Calculated properties

compound; case; method; remark; conduction valley energy at k = 0.21·Z (from Γ) relative to the CBM in the undoped host [eV]; Ec(R) − E_CBM in the undoped host [eV]; doped-minus-undoped energy of the conduction valley at R relative to the conduction band edge [eV]
heavily Sn-doped InAlP2 (P-4m2) with 6.25% substitution on the In sublattice (6.8×10²⁰ cm⁻³); ordered alloy phase, periodic dopants in the neutral charge state, undoped r2SCAN lattice vectors, spin-orbit effects omitted; DFT-r2SCAN; "not checked against measurements; its carriers are neither clearly free nor bound"; 0.133; 0.264; -0.121